compound; case; theory; net Bader charge on the adsorbate [e]; vacuum level shift on adsorption [eV]
SiF₄ on hydroxylated α-quartz SiO₂(0001) with 9.7 geminal (Q2) silanols per nm²; coverage 0.70 per nm², intact; r2SCAN+rVV10; -0.02; 0.04